Calculated properties

1. hafnium(IV) oxide (HfO2) in Pca21, Ti replacing Hf neighboring Zr replacing Hf, charge -2, spin 1, about C1 symmetry, nucleus: Zr with 7 O at 2.03 to 2.35 Å, part of the defect, 3.67 Å from the atom with the most spin: DD-PBE0 on HSE06 geometries (remark: hardly checked against measurements for such a metal; the isotropic part is numerically unsure by about 3 MHz; the electron may be partly the host's own; the isotropic part lacks core polarization) ⁹¹Zr isotropic hyperfine coupling constant 1.57 MHz
2. α-cristobalite SiO2(101) with 4.9 single silanols per nm², band of the Si-O stretch of OH bonded to Si (mixed with the motion of the slab's own bonds; 3 modes per cell) at the reacting site after the step O-H* + HfBr4 → O-HfBr3* + HBr, 1.6 nm² cell: GGA-PBEsol (remark: the product may have lower forms) mean bond length ⟨r⟩ of the stretching bonds 1.630 Å